First-principles data

[DFT-PBEsol] alpha-AgAlO2, Li_Al defect, substitution level 1/16: substitution energy E_sub = 5.27 eV